a Si vacancy near the interface of SiO2 on the polar faces of 4H-SiC, 3.8 Å into the 4H-SiC from interface 2, the C face, (000-1), of 4H-SiC against SiO2, at a site bonded to 4 C, Fermi level at the VBM of 4H-SiC, against Si by HISS (remark: one site in one model; not checked against measurements) => formation energy, charge state -1 9.94 eV, formation energy, charge state -2 12.81 eV, formation energy, charge state -3 16.19 eV, formation energy, charge state -4 20.13 eV
baddeleyite-type HfO$_2$, $\mathrm{V_{O}}$–$\mathrm{C_{O}}$, q = -2, 4-fold coordinated O site, host O–Hf bond lengths 2.14–2.25 Å by r2SCAN (remark: such values missed their lab check) => O 1s E$_B$(defective) − E$_B$(pristine) in the initial-state picture for an atom 2.8 Å from the defect centre -0.39 eV, initial-state ΔE$_B$(O 1s), defective minus perfect crystal, for a single atom 2.9 Å from the defect centre (lower signed value of 2 site types there) -0.70 eV, O 1s BE shift vs. defect-free bulk in the initial-state approximation (single atom 2.9 Å from the defect centre, higher-valued of 2 environments at this distance) -0.34 eV, initial-state ΔE$_B$(O 1s), defective minus perfect crystal, for a single atom 3.0 Å from the defect centre (lower signed value of 2 site types there) -0.48 eV, O 1s BE shift vs. defect-free bulk in the initial-state approximation (single atom 3.0 Å from the defect centre, higher-valued of 2 environments at this distance) -0.24 eV, O 1s E$_B$(defective) − E$_B$(pristine) in the initial-state picture for an atom 3.1 Å from the defect centre -0.51 eV
Al on In's site near the interface of amorphous Al2O3 on bixbyite In2O3(001), 1.1 Å into the bixbyite In2O3 from interface 1 by TASK (remark: one site in one model; one charge is only metastable; the same calculation in HSE06 missed its lab check) => ε(+2/+1) − E$_{VBM}$ of bixbyite In$_2$O$_3$ -0.37 eV
amorphous SiO2 with 4.1 OH per nm², band of the Si-O stretch of OH bonded to Si (mixed with the motion of the slab's own bonds; 3 modes per cell), 1.5 nm² cell by HSE06-D3(BJ) (remark: such values missed their lab check in r2SCAN+rVV10; one small patch, and a learned potential made the glass) => intensity-weighted band centre (harmonic) 937 cm^-1
(001)-(2×1) surface of Si$_{0.5}$Ge$_{0.5}$ strained to silicon (−2.0%), hydrogen-terminated away from the reaction site, reaction SiHCl3(g) → SiHCl2* + Cl* (dissociative adsorption) at the two atoms of one dimer (bare Ge and bare Ge), surface cell area 2.36 nm² by RPBE//r2SCAN+rVV10 (remark: r2SCAN+rVV10 missed its lab check on barriers; one random arrangement of the alloy) => activation energy from the adsorbed state 0.48 eV, transition-state energy relative to the separated reactants 0.75 eV, reverse activation energy 1.40 eV, ΔE‡_overall, largest rise from any state to a subsequent one 0.75 eV
P atom at the Cu/Ta$_2$N coincidence interface with Cu(111) parallel to Ta-terminated trigonal Ta$_2$N(0001), most compressed Cu site substituted (one solute per 0.72 nm²), 13:9 commensurate cells, misorientation 13.9°, Ta$_2$N strains -1.2% and -1.2% by r2SCAN (remark: not checked against measurements; an idealized interface, with no sites tried inside the Ta2N) => E$_{seg}$ relative to a substitutional site in bulk Cu (negative if bound) -0.91 eV
amorphous In-Ga-Zn oxide (In:Ga:Zn = 5:1:6), In atom (bonded to 6 O; 2.77 Å from the defect) at interstitial H (charge -1; as a hydroxyl; nearest metals Zn at 2.3 Å, In at 2.6 Å, In at 2.8 Å, Zn at 2.9 Å and In at 2.9 Å) by HSE06 on r2SCAN geometries (remark: such values missed their lab check, which had only other elements; a learned potential made the glass; it may ionize in a larger cell; metals trap two of the electrons, and in HSE06 such forms are almost never as stable as charge +1) => C_Q(¹¹⁵In) 251 MHz
InGaZnO$_4$ in the amorphous phase, O atom (bonded to 1 In, 1 Ga and 2 Zn; 3.68 Å from the defect) at interstitial H (charge +1; as a hydroxyl; nearest metals Zn at 2.5 Å, Zn at 2.5 Å, In at 2.6 Å, In at 2.8 Å and In at 3.1 Å) by LAK on r2SCAN geometries (remark: such values missed their lab check; a learned potential made the glass; includes a lasting rearrangement of the glass) => ¹⁷O quadrupolar coupling constant C_Q 3.08 MHz